ordered In₀.₆Ga₀.₄As₀.₂Sb₀.₈ [Cm] / DFT-r2SCAN / shortest distance between two atoms 2.470 Å
InGaAlP₃ [Cc] / DFT-HSE06 / shortest distance between two atoms 2.357 Å
W5Mo [C2/m] / DFT-r2SCAN / shortest distance between two atoms 2.739 Å
AgSnMnTe3 [P21/m] / DFT-PBEsol / shortest distance between two atoms 2.718 Å
MgAl₂GeO₆ [C2/c] / DFT-PBEsol / shortest distance between two atoms 1.753 Å
Ca₂Zr₃O₈ [C2/m] / DFT-r2SCAN / shortest distance between two atoms 2.046 Å
ordered Sc₂S₂.₅Se₀.₅ [C2/m] / DFT-HSE06 / shortest distance between two atoms 2.448 Å
Ti₄TaMn [C2/m] / DFT-r2SCAN / shortest distance between two atoms 2.402 Å